DFT results

crystal  space group  case  method  remark  result
RuTi  Pm-3m  Ge on Ru's site  RPBE on r²SCAN geometries  not checked against measurements  dissolution energy of Ge with elemental bulk Ge and Ru as reference states 1.18 eV
added Mg atom in a-Ti47N33O20  -  atom relaxed after insertion at the largest voids, unweighted mean over sites  RPBE on r²SCAN geometries  not checked against measurements; a learned potential made the glass; the glass settled further at some sites  solution energy relative to bulk Mg 0.25 eV
Si-rich hydrogenated amorphous silicon nitride (a-SiN:H, 13 at.% H, Si52N56H16 supercell)  -  one N2 molecule, lowest-energy site in one cell, centered 2.09 Å from the nearest atom of the pristine glass, shortest contact N–H 2.23 Å  rev-vdW-DF2 on r²SCAN+rVV10 geometries  not checked against measurements; the glass is a bond-switching model; for the intact gas, which may also react with the glass  insertion energy (from the gas phase, negative when bound) 0.35 eV
an extra Mo atom in amorphous SiO2 of low density  -  charge +2, Fermi level at mid-gap, mean over cells' lowest sites  DD-PBE0 on r²SCAN geometries  not checked against measurements; the glass is a bond-switching model  insertion energy relative to an isolated Mo atom -1.81 eV
orthorhombic MoN (molybdenum mononitride)  Pnma, No. 62  Cl_i, minimum-energy configuration, Cl uptake from Cl2 gas  RPBE on rescaled r²SCAN geometries  not checked against measurements; the defect's cell may have distorted, which slightly raises its energy; the small cell strains the interstitial, raising its energy  dissolution energy neglecting zero-point vibrations 5.99 eV; zero-point-corrected dissolution energy (zero-point term from r²SCAN) 6.05 eV
an extra Mo atom in amorphous SrTiO3  -  charge +2, Fermi level at mid-gap, mean over cells' lowest sites  r²SCAN+rVV10 on r²SCAN geometries  not checked against measurements; a learned potential made the glass; charge or spin leaves the guest in some cells  solution energy relative to bulk Mo 0.46 eV; insertion energy relative to an isolated Mo atom -5.53 eV
IrSi  Pnma  Cl trapped at a vacancy of Ir, Cl next to 4 Si and 1 Ir, including the vacancy's formation, Cl taken from Cl2 gas, removed Ir referred to the pure element  r2SCAN meta-GGA  not checked against measurements  dissolution energy neglecting zero-point vibrations 3.27 eV; ZPE-corrected solution energy 3.31 eV
Nb4N3  I4/mmm  interstitial Zn  RPBE on r²SCAN geometries  not checked against measurements  solution energy of Zn relative to bulk Zn 3.68 eV